Simulation summary

With r2SCAN+rVV10, we obtain for trigonal Bi2Ge2Te5 an ε_2^inter(0.5 eV) of 14, an ε_2^inter(0.75 eV) of 14, an ε_2^inter(1 eV) of 21, an ε_2^inter(1.25 eV) of 30, an ε_2^inter(1.5 eV) of 38 and an ε_2^inter(2 eV) of 55.
With r2SCAN+rVV10, we obtain for Ag4SnBr6 (Cm) an average Bader charge of Ag of 0.53 e, an average Bader charge of Sn of 1.19 e and an average Bader charge of Br of -0.55 e.